DFT results

Q: What does LDA give for Hf₄C₂SbP (P-6m2)?
A: The formation energy is -1.03 eV per atom.